DFT results

compound  symmetry  system  theory  remark  result
IrAl  Pm-3m, cubic  tantalum at the aluminum position (Ta_Al)  RPBE on r2SCAN geometries  not checked against measurements; may not be converged with the cell's size  solution energy (against bulk Ta and bulk Al) 1.73 eV
NiSi  Pnma, orthorhombic  interstitial osmium atom (Os_i)  RPBE on r2SCAN geometries  not checked against measurements; it pushes an atom of Ni off its site  solution energy (against bulk Os) 1.00 eV